First-principles data

Within r²SCAN+rVV10, KF2 (R-3m) is found to have a mean atomic volume of 15.7 Å³ per atom.

NaLa4NiO8 (C2/m) was studied in r²SCAN+U, where its mean atomic volume equals 13.9 Å³ per atom.

Within DFT-r2SCAN, Co2VO4 (R3m) is found to have a mean atomic volume of 10.3 Å³ per atom.

LaGaOSe2 (Pca21) was studied in DFT-r2SCAN, where its mean atomic volume equals 22.0 Å³ per atom.

Na3Mn2Sb2As2 (P4mm) was studied in DFT-PBE, where its mean atomic volume equals 24.7 Å³ per atom.

Hf2CuAl3 (P63/mmc) was studied in DFT-r2SCAN, where its mean atomic volume equals 16.4 Å³ per atom.

Mn3CoNi3Sn (Pmm2) was studied in DFT-PBE, where its mean atomic volume equals 13.1 Å³ per atom.

Sr4CoRe2O12 (R-3m) was studied in r²SCAN+U, where its mean atomic volume equals 12.5 Å³ per atom.